Simulation summary

1. InGaSbAs [R3m]: r2SCAN atomic volume 28.9 Å3/atom